Computed values

rhombohedral ordered Mg0.6Hg0.4Se (#160) by LDA => formation enthalpy -0.81 eV/atom